gold vanadium oxide (Au$_3$VO$_4$) (I-42m) by r²SCAN → V/N 15.4 Å³ per atom
hafnium zirconium oxide (HfZrO$_6$) (Pm) by LDA (remark: doubtful) → CBM effective mass 1.04 m_0
Cd$_2$LuSbO$_6$ (C2/m), same cell size and shape as Ca$_2$LuSbO$_6$ by AM05 → CBM effective mass 0.22 m_0
tantalum titanium germanide (Ta$_2$TiGe) (Cmcm) by r²SCAN → mass per unit volume 12.08 g/cm3, mean distance to the closest neighbouring atom 2.736 Å, lattice constant a 6.031 Å, b lattice parameter 9.444 Å, lattice constant c 4.655 Å, avg. NN distance at the Ta site (12 neighbors) 2.881 Å
magnesium gold fluoride (MgAu$_2$F$_{12}$) (P-4m2), pressurized to 0.5 GPa by PET-OMat-S+D3(BJ) (machine-learned potential) → V/N 15.3 Å³ per atom
Sn2Te (P63/mmc) by PBEsol → V/N 29.0 Å³ per atom
MoSeTe (P-1) by rev-vdW-DF2 → V/N 23.5 Å³ per atom
Au-Sn-Bi compound Au$_2$SnBi (Pmma) by PET-MAD-S 1.6 (machine-learned potential) → E − E(Pmmn ordering) 19.97 meV per atom
4H-SiC, +1.2% [1-100]/[0001] shear strain by DD-r2SCANH → theoretical bandgap energy 3.41 eV; vs measured: unstrained SiC (4H, P63mc): band gap = 3.3 eV (indirect)
C$_8$H$_7$BrSe$_2$ (P-1) by r2SCAN+D3(BJ)-ATM (remark: doubtful) → one-third of the trace of the high-frequency dielectric tensor 3.928, directionally averaged long-wavelength refractive index 1.982
molybdenum cobalt nickel silicide (MoCoNi$_2$Si$_5$) (Imm2), (100) plane strained biaxially by +2%, remaining dimensions unchanged by r²SCAN → density of states within about 0.2 eV of the Fermi energy 0.526 states/eV per atom, E(ε) − E(0) 13.40 meV per atom, average in-plane stress (tensile positive) 7.847 GPa
calcium palladium chloride (CaPdCl$_4$) (I4/mcm), same cell size and shape as CaCuCl$_4$ by HSE06 → theoretical E$_g$^dir 2.504 eV
YCu$_2$Sc$_2$Te$_2$O$_4$ (I4/mmm) by HSE06+D3(BJ) → theoretical bandgap energy 0.00 eV
Ru6CoRh (Pm-3) by r²SCAN → density of states within about 0.2 eV of the Fermi energy 1.113 states/eV per atom, DOS spin polarization near E$_F$ -10.78 %, maximum atom-resolved spin moment 1.778 μB
pyrite-type PbO2 (Pa-3), -0.5% biaxial strain in the (001) plane by HSEsol → theoretical bandgap energy 0.00 eV; vs measured: unstrained PbO2 (β, P42/mnm): optical gap = 1.7 eV
V$_2$Pt$_2$Se$_5$Te$_3$ (P3m1) by rVV10 → mass per unit volume 7.400 g/cm3, mean distance to the closest neighbouring atom 2.631 Å, lattice constant a 3.793 Å, lattice constant c 22.87 Å, avg. NN distance at the V site (6 neighbors) 2.672 Å